Simulation summary

Within optB88-vdW, Hf3S3TeSe2 (P31m) (remark: doubtful: it includes the strain energy of another functional's geometry) is found to have an energy of mixing from HfSSe and HfSTe in the P3m1 structure of 2.459 meV/atom.

VSc2N3 (P-3m1) was studied in LDA, where its density of states within about 0.4 eV of the Fermi level equals 0.302 states/eV per atom.

Within r2SCAN+SOC, the (001) surface of SnGe (Pmma) (6.2 Å film, hydrogen-capped) is found to have an ionization energy of 5.0 eV.

A sheet of α-MoO3 (Pnma) (1 layer) was studied in r2SCAN+rVV10, where its cleavage energy equals 0.4 J/m2.

An atomically thin sheet of 3R-niobium diselenide (N = 3 layers) was studied in PBE+D3(BJ), where its cleavage energy equals 0.6 J/m2.

Within WC, Zr_Ta (3-fold site) in NbTa2N3 (P-6) (25% Zr substitution) is found to have a density of states within about 0.4 eV of the Fermi level of 0.138 states/eV per atom.

An atomically thin sheet of CaMgCl4 (P2/m) (N = 2 layers) was studied in PET-OMat-S+D3(BJ) (machine-learned potential), where its cleavage energy equals 0.2 J/m2.

The (10-10) surface plane of WAs (P63mc) (10.5-Å-thick slab) was studied in r2SCAN+rVV10, where its density of states within about 0.4 eV of the Fermi level equals 0.440 states/eV per atom.